Computed values

Compound; Symmetry; System; Functional; Result
PbK2GeBr6; R3; pressure: 6 GPa; HSE06 hybrid DFT; "density 4.902 g/cm^3; mean distance to the closest neighbouring atom 2.787 angstrom; distance from lead to the closest atom in its first coordination shell 2.835 angstrom; longest Pb bond length in the first coordination shell 2.965 angstrom; dilatation ΔV/V -24.50 %"
Pd3Mo; P6_3/mmc; -; r2SCAN meta-GGA; "density 11.59 g/cm^3; mean distance to the closest neighbouring atom 2.696 angstrom; lattice parameter a 5.476 angstrom; lattice constant c 4.581 angstrom; average Pd-site bond length (12 nearest neighbors) 2.764 angstrom"
ordered Au2Te0.5Se0.5; P4mm; -; r²SCAN+D3(BJ); "density 10.83 g/cm^3; mean distance to the closest neighbouring atom 2.565 angstrom; lattice parameter a 5.720 angstrom; lattice constant c 4.660 angstrom; average bond length from Au to its 6 closest atoms 2.775 angstrom"
Nb2PdS4Te2; C2/m; -; r²SCAN+D3(BJ); "density 5.748 g/cm^3; mean distance to the closest neighbouring atom 2.467 angstrom; lattice parameter a 12.89 angstrom; unit-cell parameter b 3.322 angstrom; lattice constant c 10.02 angstrom; lattice angle β of the conventional cell 114.5 deg"